## m-ZrO$_2$($\bar{1}$11) hydroxylated with 4.5 bridging OH nm⁻², reaction O-H* + Ru(EtCp)2 → O-Ru(EtCp)* + EtCpH (Ru(EtCp)2 = bis(ethylcyclopentadienyl)ruthenium) at a full inhibitor layer of (dimethylamino)trimethylsilane (bound by SiMe3(NMe2) + H* → SiC3H9* + C2H7N; 3.0 per nm²), less one molecule per cell,, 1.33 nm² supercell, gas pressure 10 Pa
transition-state theory on rev-vdW-DF2//r²SCAN+rVV10 results
remark: not checked against measurements; with estimated vibrations
log10 of the site-normalised net rate (s⁻¹) at 150 °C, parallel reactions not considered: -28.9
log10 of the site-normalised net rate (s⁻¹) at 250 °C, parallel reactions not considered: -23.7
log10 of the site-normalised net rate (s⁻¹) at 350 °C, parallel reactions not considered: -20.2

## N on O's site in amorphous In2O3, at an O site originally bonded to In at 2.12 Å, In at 2.15 Å, In at 2.17 Å, In at 2.47 Å, Fermi level at the conduction band minimum, against ½N2 and ½O2
HSE06 (relaxed in HSE06) results
remark: a learned potential made the glass; not checked against measurements, and a related check on crystals missed; one site in one model; includes a lasting rearrangement of the glass
charged-state formation energy (q = +1): 4.43 eV

## amorphous InGaO_x (In/Ga = 2/1), O atom (bonded to 3 In and 1 Ga; 2.82 Å from the defect) at an O vacancy holding two H (charge 0; as two H on metals; the missing O was bonded to 3 In and 1 Ga; nearest metals Ga at 1.9 Å, In at 2.2 Å, In at 2.3 Å, In at 2.5 Å and In at 3.4 Å)
DFT (r2SCAN) results
remark: such values missed their lab check; a learned potential made the glass
¹⁷O QCC (C_Q): 2.31 MHz
quadrupolar asymmetry: 0.56

## aqueous cleavage of the B-O bond of B(OH)2-OSi(OH)3 (a cluster model of borosilicate glass) by HO2⁻ (keeping its O-O bond), associative attack at 1 molar etchant, with 3 more water molecules included explicitly
LC-ωPBE-D3(BJ)/SMD//B3LYP-D4 results
remark: this method missed its lab check
Gibbs energy of activation at 25 °C taken as the largest increase from the reactants or any preceding minimum: 52.4 kJ/mol
log10 of the per-bond transition state theory rate in s⁻¹ at 25 °C in 1 M etchant: 3.6

## Cl segregated to the coincidence interface between Ir(111) and N-terminated wurtzite AlN(000$\bar{1}$), one solute atom per 0.77 nm², with AlN strained 1% and 1% to fit a 4:3 surface-cell match at 30° rotation
DFT-PBEsol results
remark: the same calculation in r2SCAN missed its lab check; an idealized interface, with no sites tried inside the AlN; includes a transfer of charge that parted faces wouldn't have
Rice-Wang embrittlement energy per solute atom, signed negative for embrittlers and positive for cohesion enhancers, solute ending up on the AlN fracture surface: -2.78 eV

## Cl⁻ + NbCl$_4$(AsH$_3$) dissociation channel of isolated NbCl$_5$(AsH$_3$)⁻
ωB97M-V//ωB97X-D3(BJ) results
remark: not checked against measurements
energy change on dissociation at 0 K: 2.44 eV

## Σ3 (0001) twin boundary in corundum Al2O3
DFT (r2SCAN) results
distance of closest approach between Al atoms: 2.50 Å
Al-O distance of closest approach: 1.83 Å
distance of closest approach between O atoms: 2.52 Å

## tausonite (TiSrO$_3$), $\mathrm{Cr_{Ti}}$ center
G₀W₀@r²SCAN + r²SCAN relaxation energies results
remark: less sure for a partly filled d or f shell; the host's gap is unsure; not converged with the cell's size; not checked against measurements
(2+/+) thermodynamic transition level above the valence band edge: 0.86 eV

## gaseous MoSCl4, name: tetrachlorosulfidomolybdenum
binary-encounter-Bethe (BEB) theory on Hartree-Fock orbitals with an ωB97M-V threshold results
remark: not checked against measurements; Hartree-Fock's electronic state may differ from DFT's
electron-impact ionisation rate coefficient for Maxwellian electrons at kT = 2 eV: 3.6e-16 m³/s
electron-impact ionisation rate coefficient for Maxwellian electrons at kT = 3 eV: 3.4e-15 m³/s
electron-impact ionisation rate coefficient for Maxwellian electrons at kT = 5 eV: 2.5e-14 m³/s
electron-impact ionisation rate coefficient for Maxwellian electrons at kT = 10 eV: 1.3e-13 m³/s

## a regular As-As bond near the interface of Al2O3 on As-terminated In0.5Ga0.5As(001), 1.2 Å into the In0.5Ga0.5As from interface 1, the upper As-terminated (001) face of In0.5Ga0.5As against Al2O3, total charge +1, reaction: among the atoms of As-H-As, a step that breaks As-As and As-H and forms As-As, O-H and Al-O
HISS results
remark: one path at one site in one model; the products have a lower arrangement; not checked against measurements
E$_{FS}$ − E$_{IS}$: 2.32 eV

## CH$_3$CH$_2$CH$_2$CH on the Al/Ni-terminated (110) surface of NiAl
rev-vdW-DF2 results
remark: this method missed its lab check
formation energy referenced to gas-phase CH$_4$ and H$_2$: 3.24 eV

## a single Cu adatom on W(110) with Ta in a quarter of its top layer
r²SCAN+rVV10 results
remark: this method missed its lab check on metal adatoms; the added element's arrangement is assumed
E$_{ads}$ (vs. isolated atom, negative = bound): -3.980 eV

## a-In–Ga–Zn–O with cation ratio In:Ga:Zn = 3:1:2, O atom (bonded to 2 In and 1 Ga at 1.81 to 2.14 Å), pristine structure from quench run 6
DFT (r2SCAN) results
remark: such values missed their lab check; a learned potential made the glass
¹⁷O QCC (C_Q): 5.22 MHz
quadrupolar asymmetry: 0.67

## monoclinic La$_3$Ge$_3$Cl$_2$ (C2/m), r2SCAN-relaxed structure, b < c < a
r²SCAN + spin-orbit coupling + Boltzmann transport with a constant mean free path results
remark: the same calculation in r2SCAN missed its lab check; without dispersion, so weakly bound layers or chains may lie too far apart; the mean Hall coefficient's sign depends on the scattering that is assumed; so anisotropic that a polycrystal's value can lie far from the mean
ordinary ⟨R$_H$⟩ (295 K, B → 0, orientation average): 7.73 ×10⁻¹⁰ m³/C

## HfO$_2$:Gd (6.25 cat%) in the monoclinic P21/c phase with compensating V_O on 1.56% of sites, on a (001) polar-phase template at -1% epitaxial strain, in its own energetically favored orientation, one Hf$_{30}$Gd$_2$O$_{63}$ quasirandom configuration
HSE06 on r²SCAN+rVV10 geometries results
remark: not checked against measurements; 4f levels left out
calculated E$_g$ (counting any defect levels): 5.45 eV

## wurtzite GaN with Ca on 12.5% of the cation sites and Si on 12.5% of the cation sites, stress-free, one quasi-random Ga36Ca6Si6N48 cell
DFT (LDA) results
remark: not checked against measurements
longitudinal wave velocity along the c axis at constant electric displacement: 7.80 km/s

## cubic Y$_2$O$_3$ (Ia$\bar{3}$), $\mathrm{Gd_{Y}}$ center, at the 24d position, 6 × O at ⟨d⟩ = 2.28 Å, all Δμ = 0 relative to the elements
hybrid DFT (HSE06) results
remark: a hybrid suits this metal reservoir poorly; the guest's 4f shell is frozen; not checked against measurements
midgap formation energy: 0.37 eV
ground-state defect charge for E$_F$ − E$_V$ = E$_g$/2: 0.00 e
formation energy in the 0 charge state with the Fermi level at the valence band maximum: 0.37 eV

## gas-phase reaction SiF3(OMe) → SiF2(OMe) + F
a collision-limit estimate on r²SCAN-D4//PBE0-D3(BJ) results
remark: not checked against measurements
log10 of the upper-bound first-order rate constant (s⁻¹) in the high-pressure limit at 200 °C: -55.4
log10 of the upper-bound first-order rate constant (s⁻¹) in the high-pressure limit at 300 °C: -42.6
log10 of the upper-bound first-order rate constant (s⁻¹) in the high-pressure limit at 400 °C: -33.6

## Si-H bond cleavage in Si(OSiH$_3$)$_3$-H (cluster model of Si native oxide) by aqueous NH$_2$O⁻, associative attack at 1 molar etchant, with 3 more water molecules included explicitly
ωB97M-V/SMD//B3LYP-D4 results
remark: this method missed its lab check
G$_{rel}$ of the reactant complex (RC) at 25 °C, with the infinitely separated reactants set to zero: 35.3 kJ/mol
Gibbs energy change from the separated reactants to the first intermediate (adduct) at 25 °C: -14.3 kJ/mol
free energy of the second transition state (Si–O bond formation and hydrogen transfer) with respect to the isolated reactants at 25 °C: 30.0 kJ/mol
G(INT2, adduct) − G(separated reactants) at 25 °C: 15.9 kJ/mol
Gibbs energy of the third transition state relative to the separated reactants (Si-H breaks and H transfer, 25 °C): 40.9 kJ/mol
ΔG$_{PC}$ relative to isolated reactants (T = 25 °C): -94.1 kJ/mol

## Cu$_2$O(100) with 5.6×10¹⁴ cm⁻² bridging OH (copper native oxide model), reaction O-H* + HfCl4 → O-HfCl3* + HCl at a full inhibitor layer of bis(dimethylamino)dimethylsilane (bound by SiMe2(NMe2)2 + H* → SiC4H12N* + C2H7N; 1.4 per nm²), 1.43 nm² supercell, gas pressure 10 Pa
transition-state theory on HSE06-D3(BJ)//r²SCAN+rVV10 results
remark: not checked against measurements; with estimated vibrations
log10 of the site-normalised net rate (s⁻¹) at 150 °C, parallel reactions not considered: -0.2
log10 of the site-normalised net rate (s⁻¹) at 250 °C, parallel reactions not considered: 2.3
log10 of the site-normalised net rate (s⁻¹) at 350 °C, parallel reactions not considered: 3.7

## anatase TiO2 with 1 Hf for Ti in 8 formula units, (101) film at -2% biaxial strain, space group Cm, the ideal anatase cell's axes, single domain at 0 K and fixed strain
DFT-PBEsol results
remark: the same calculation in r2SCAN+rVV10 missed its lab check; the cell is polar, so this may be a frozen ferroelectric's response
smallest principal component of the static permittivity tensor: 23.0
middle principal value of the diagonalised static permittivity tensor: 45.3
ε$_{static}$ (largest eigenvalue): 74.2

## the third transition state in the aqueous cleavage of the Si-O bond of Si(OH)3-OSiF3 (a cluster model of SiO2) by water, 3 further explicit waters, in pure water, associative path; at this point: Si-O breaks
ωB97M-V/SMD//B3LYP-D4 results
Si-O Wiberg bond order (bond to the leaving group): 0.21
IAO partial charge of the central Si: 1.91 e
q$_{IAO}$(leaving O): -1.02 e

## a-In–Ga–Zn–O with cation ratio In:Ga:Zn = 5:1:3, O atom (neighbours Zn at 1.98 Å (which has 4 O), In at 2.14 Å (5 O), In at 2.20 Å (5 O), In at 2.27 Å (6 O); 2.69 Å from the defect) at an O vacancy holding one H (charge +1; as H on metal; the missing O was bonded to 3 In and 1 Ga; nearest metals Ga at 1.8 Å, In at 2.2 Å, In at 2.3 Å, In at 2.3 Å and In at 3.4 Å)
LAK ΔSCF on r²SCAN geometries results
remark: not checked against measurements; a learned potential made the glass; without the cell's charged background, about 0.2 eV higher per unit of positive charge
O 1s chemical shift in binding energy, referenced to the average of all O sites in the defect-free film: 0.12 eV

## technetium–mercury neutral-atom pair in isolation, minimum-energy electronic state among those found
scalar-relativistic r²SCAN results
energy spacing of the two most stable electronic configurations identified at an interatomic distance of 2.6 Å: 0.17 eV

## (101) face of α-cristobalite (SiO$_2$) bearing 4.9 single silanols (≡Si–OH) per square nanometre, reaction O-SiH2I* + H → O-SiHI* + H2 (hydrogen abstraction by a radical; following O-H* + SiH2I2 → O-SiH2I* + HI; the grafted Si is bonded to one O of the surface), slab area 1.63 nm² per cell
HSE06-D3(BJ)//r²SCAN+rVV10 results
remark: not checked against measurements
ΔE$_{rxn}$ (separated reactants → separated products): -0.65 eV
E(adsorbed products before desorption) − E(separated reactants): -0.76 eV
desorption energy of the gas-phase product: 0.11 eV

## hexagonal AgZr$_5$Sb$_3$ (P6$_3$/mcm), crystal structure from r2SCAN
PBEsol + Boltzmann transport with a constant mean free path results
remark: the same calculation in r2SCAN missed its lab check; so anisotropic that a polycrystal's value can lie far from the mean
normal Hall coefficient at 295 K (low field along a, negative for n-type conduction): -2.50 ×10⁻¹⁰ m³/C
low-field ordinary R$_H$ (295 K, H ∥ c): -22.5 ×10⁻¹⁰ m³/C
ordinary ⟨R$_H$⟩ (295 K, B → 0, orientation average): -9.16 ×10⁻¹⁰ m³/C

## amorphous InGaO_x (In/Ga = 3/1), H atom (neighbours In at 1.88 Å (which has 5 O), In at 2.16 Å (5 O), In at 2.44 Å (5 O); nearest O at 2.55 and 2.58 Å) at an O vacancy holding one H (charge +1; as H on metal; the missing O was bonded to 4 In; nearest metals In at 2.0 Å, In at 2.4 Å, In at 2.5 Å, In at 2.6 Å and In at 3.2 Å)
LAK on r²SCAN geometries results
remark: such values missed their lab check, which had only other elements; a learned potential made the glass; the sign means little, as η is near 1
²H quadrupole coupling C_Q (eQV_zz/h): -0.027 MHz
quadrupolar asymmetry: 0.92

## low-density non-crystalline InGaZnO$_4$ (mass density 4.75 g/cm³), In atom (with a share of the trapped electrons; neighbours O at 2.10, 2.14, 2.33 and 2.48 Å; nearest metal Zn at 2.66 Å; 2.98 Å from the defect) at interstitial H (charge -1; as a hydroxyl; nearest metals Zn at 2.5 Å, In at 2.6 Å, Zn at 2.6 Å, In at 3.0 Å and Zn at 3.0 Å)
LAK on r²SCAN geometries results
remark: such values missed their lab check, which had only other elements; a learned potential made the glass; it may ionize in a larger cell; metals trap two of the electrons, and in HSE06 such forms are almost never as stable as charge +1
C_Q(¹¹⁵In): -335 MHz
quadrupolar asymmetry: 0.59

## aqueous conversion of [Co(NH3)4(H2O)2]²⁺ (octahedral, quartet) to [Co(NH3)4(H2O)2]²⁺ (octahedral, doublet)
LC-ωPBE-D3(BJ)/SMD//B3LYP-D4 with no outer waters results
remark: not checked against measurements
standard Gibbs free energy change at 25 °C: 14.8 kJ/mol

## monoclinic HfO$_2$ (P2$_1$/c), $\mathrm{Ru_{Hf}}$ center, charge -3, spin 1/2, about C1 symmetry, nucleus: Ru with 4 O at 2.02 to 2.13 Å and 1 Hf at 2.67 Å, part of the defect and with the most spin
hybrid DFT (HSE06) results
remark: transition-metal guests' couplings missed their lab check; this charge is never the stable one; the orbital term is left out, and may be large
smallest-magnitude principal value of the ¹⁰¹Ru hyperfine tensor: -122 MHz
A(¹⁰¹Ru) principal component of intermediate magnitude: -146 MHz
principal component of the ruthenium-101 hyperfine interaction with the greatest magnitude: -207 MHz
core-polarization part of the isotropic ¹⁰¹Ru hyperfine coupling: 18.3 MHz

## aluminum–silicon neutral-atom pair in isolation, lowest-energy state found, classical scattering from the repulsive branch, as a function of c.m. collision energy
scalar-relativistic PBE0 results
remark: not checked against measurements
momentum-transport cross section for collisions at 100 eV: 2.66 Å²
momentum-transport cross section for collisions at 300 eV: 1.42 Å²
momentum-transport cross section for collisions at 1000 eV: 0.643 Å²
momentum-transport cross section for collisions at 3000 eV: 0.253 Å²

## amorphous GaZnO_x (Ga/Zn = 1/2), Ga atom (bonded to 4 O; 3.24 Å from the defect) at an O vacancy holding one H (charge -1; as H on metal; the missing O was bonded to 2 Ga and 1 Zn; nearest metals Zn at 1.6 Å, Ga at 1.8 Å, Zn at 3.0 Å, Ga at 3.2 Å and Zn at 3.3 Å)
DFT (r2SCAN) results
remark: not checked against measurements; a learned potential made the glass; metals trap two of the electrons, and in HSE06 such forms are almost never as stable as charge +1; without the cell's charged background, about 0.2 eV higher per unit of positive charge; with the core hole its sign may differ
Ga 1s binding energy shift in the initial-state approximation, relative to the Ga mean in the pristine film: 0.06 eV
initial-state ΔBE(Ga 1s) vs. the same atom without the defect: -0.20 eV